Computed values

Formula & Symmetry & Method & Energy relative to the Immm structure [meV/atom] \\
\hline
LaO2 & Amm2 & PBEsol & -8.42 \\
GaO & F-43m, #216 & RPA@r²SCAN & 691.5 \\